{"compound": "siloxane-bridged (0001) surface of α-quartz SiO₂, initially bare, after substitution of 2 F for each of 2.8 O atoms per nm²", "system": "in-plane supercell area: 1.44 nm2", "method": "HSE06//r²SCAN+rVV10", "remark": "a rebuilt layer, which a real surface needn't reach", "ΔV_vac relative to the unmodified surface, referenced to the bulk-like potential in the slab interior [eV]": 0.40}
{"compound": "β-Si3N4(10-10) with 4.5 NH2 and 4.5 NH per nm²", "system": "Cl atom (bonded to Hf; one of 4 alike) of intact adsorbed HfCl4, coverage 0.76 per nm²", "method": "HSE06 ΔSCF on r²SCAN+rVV10 geometries", "remark": "not checked against measurements", "Cl 2p3/2 core-electron binding energy shift (ΔCEBE) relative to Cl bound to Hf in an isolated HfCl₄ molecule [eV]": -3.53}
{"compound": "NO adsorbed on Co/Si-terminated CoSi(100)", "method": "RPBE//rev-vdW-DF2", "remark": "the same calculation in rev-vdW-DF2 missed its lab check", "adsorbate binding energy (negative = attractive) [eV]": -2.09, "E_form (ref. NH₃(g), H₂O(g), H₂(g)) [eV]": 2.01}
{"compound": "polar orthorhombic (Pca21) HfO2 with Y on 12.5% of the cation sites and F on 6.25% of the anion sites", "system": "stress-free, one quasi-random Hf28Y4O60F4 cell", "method": "r²SCAN+rVV10", "remark": "not checked against measurements", "Hill-averaged bulk modulus [GPa]": 220, "Hill average of the shear modulus, μH [GPa]": 109}